hexagonal Sc3CoAl3Ge2 (P-62m, No. 189) by r²SCAN => bulk modulus B 110 GPa
Sn3Te4 (C2/m) by GGA-PBEsol => bulk modulus B 40 GPa
monoclinic CuAgSbO3 (Pc, No. 7) by r²SCAN => bulk modulus B 82 GPa
cubic LiTiIrSn (F-43m, No. 216) by r²SCAN => bulk modulus B 156 GPa
rhombohedral Zr2Ti3Cr (R-3m, No. 166) by PET-OMat-S (machine-learned potential) => bulk modulus B 99 GPa
tetragonal Ce2Ir3PdSi4 (P-4m2, No. 115) by SevenNet-0 (machine-learned potential) => bulk modulus B 161 GPa
FeIn4 (Im-3m) by PET-OMat-S (machine-learned potential) => bulk modulus B 66 GPa
tetragonal PtCu2Al (P4/mmm, No. 123) by MACE-MPA-0 (machine-learned potential) => bulk modulus B 168 GPa
Ba2CoPtN (P4/mmm) by PET-OMat-S (machine-learned potential) (remark: not the ground state) => bulk modulus B 66 GPa
tetragonal SrBaBi (I4/mmm, No. 139) by PET-OMat-S (machine-learned potential) => bulk modulus B 22 GPa
CsBe2I5 (C2) by GAM => bulk modulus B 10 GPa
Ba3RuO5 (Immm) by MACE-MPA-0 (machine-learned potential) => bulk modulus B 83 GPa
tetragonal Li4Cu5 (I4/mmm, No. 139) by MACE-MPA-0 (machine-learned potential) => bulk modulus B 60 GPa
Zr2CdAl (P4/mmm), on the lattice of Zr2ZnAl by r²SCAN => bulk modulus B 138 GPa
monoclinic ZrTi3Pt4In2Sb2 (C2, No. 5) by PET-OMat-S (machine-learned potential) => bulk modulus B 134 GPa
orthorhombic V4Pt (Fmmm, No. 69), pressure: 12 GPa by r²SCAN => bulk modulus B 265 GPa
tetragonal V3Cr2Al (P4/mmm, No. 123) by PET-OMat-S (machine-learned potential) => bulk modulus B 177 GPa
hexagonal TiNi6Ge6 (P6/mmm, No. 191) by MACE-MPA-0 (machine-learned potential) => bulk modulus B 159 GPa
orthorhombic NbRu2CoAl2 (Pmma, No. 51) by SevenNet-0 (machine-learned potential) => bulk modulus B 219 GPa
tetragonal NaBSe2 (I-42d, No. 122) by GGA-PBEsol => bulk modulus B 51 GPa
hexagonal CsClF2 (P6_3/mmc, No. 194) by BLYP => bulk modulus B 14 GPa
tetragonal Ta2CrOs (P4/mmm, No. 123) by HISS => bulk modulus B 294 GPa
La2RhNiB2N2 (P-4m2) by GGA-PBEsol => bulk modulus B 176 GPa
tetragonal NiIn5 (I4/mcm, No. 140) by MACE-MPA-0 (machine-learned potential) => bulk modulus B 52 GPa